Simulation summary

With r2SCAN+D3(BJ), we obtain for TiSeTe [P-3m1] a volume of 24.2 Å³/atom.
Calculations on the yttrium indium sulfide YInS2 [R-3m] with r2SCAN yield a hole mass (harmonic mean over directions) of 0.313 m_e.
With PBEsol, we obtain for beta-Ga2Se3 [Cc] (biaxial ε_∥ = +3%, (010) plane) a lowest optical phonon at the zone centre (negative if imaginary) of 50.13 cm⁻¹.
Calculations on Cu2PbSe2Te [Imm2] with HSE06 yield a density of states within about 0.2 eV of the Fermi level of 0.281 states/eV per atom.